[DFT-PBEsol] cubic CmS2 (Fm-3m, no. 225): average DOS within approximately ±0.2 eV of the Fermi level = 0.373 states/eV per atom, mean magnitude of the group velocity on the Fermi surface = 4.541 10⁵ m/s, spin polarization around the Fermi energy = 93.12 %, largest atomic spin magnetic moment = 6.346 μB
[r2SCAN+rVV10] cubic Laves phase YNi2: average DOS within approximately ±0.2 eV of the Fermi level = 0.473 states/eV per atom
[AM05] hexagonal Ta6FeSb2 (P-62m, no. 189): average DOS within approximately ±0.2 eV of the Fermi level = 0.592 states/eV per atom
[r2SCAN+rVV10] orthorhombic Zr2Ga3 (Cmcm, no. 63): average DOS within approximately ±0.2 eV of the Fermi level = 0.419 states/eV per atom
[DFT-r2SCAN] monoclinic TiMo3N4 (P2/m, no. 10), +4.5% biaxial strain in the (001) plane: average DOS within approximately ±0.2 eV of the Fermi level = 0.500 states/eV per atom, strain energy per atom = 73.14 meV/atom, mean biaxial stress (tension positive) = 24.27 GPa
[revTPSS] cubic MgZrNi4 (F-43m, no. 216): average DOS within approximately ±0.2 eV of the Fermi level = 0.601 states/eV per atom
[DFT-r2SCAN] orthorhombic rhodium monogermanide, +0.75% shear strain between [010] and [001]: average DOS within approximately ±0.2 eV of the Fermi level = 0.455 states/eV per atom, strain energy per atom = 0.207 meV/atom, shear stress τ = 0.626 GPa
[GW (G0W0@PBEsol)] fluorite-type plumbic oxide: average DOS within approximately ±0.2 eV of the Fermi level = 0.295 states/eV per atom, mean magnitude of the group velocity on the Fermi surface = 2.170 10⁵ m/s
[DFT-PBEsol] monoclinic Rh7Sn3 (C2/m, no. 12), at 6 GPa: average DOS within approximately ±0.2 eV of the Fermi level = 0.622 states/eV per atom
[DFT-HSE06] cubic Cr3Ge (Pm-3n, no. 223), +1% uniaxial strain along [111]: average DOS within approximately ±0.2 eV of the Fermi level = 0.466 states/eV per atom
[DFT-HSE06] tetragonal TaPd (P4/nmm, no. 129), -1.5% biaxial strain in the (001) plane: average DOS within approximately ±0.2 eV of the Fermi level = 0.331 states/eV per atom, mean magnitude of the group velocity on the Fermi surface = 7.385 10⁵ m/s
[PBEsol+SOC] Fe4CuPd2Ni (P4/mmm): average DOS within approximately ±0.2 eV of the Fermi level = 0.700 states/eV per atom, largest atomic spin magnetic moment = 2.731 μB, maximum absolute local orbital moment = 0.063 μB
[r2SCAN+rVV10] rhombohedral Mo3Co2Cu3 (R32, no. 155) (remark: doubtful: a missing or small moment may come from starting with too little spin, or none): average DOS within approximately ±0.2 eV of the Fermi level = 0.950 states/eV per atom
[DFT-HSE06] trigonal Ni2InCuSn4 (P-3m1, no. 164), on the lattice of Ni2PdCuSn4: average DOS within approximately ±0.2 eV of the Fermi level = 0.332 states/eV per atom
[DFT-r2SCAN] tetragonal Ti5In4 (I4/mmm, no. 139): average DOS within approximately ±0.2 eV of the Fermi level = 0.629 states/eV per atom
[DFT (LDA)] tetragonal Ni4Cu3Zn (I4/mmm, no. 139), -2.4% biaxial strain in the (100) plane (remark: doubtful: the average over energy may be far from the value at the Fermi level itself, and can even change the other way): average DOS within approximately ±0.2 eV of the Fermi level = 1.103 states/eV per atom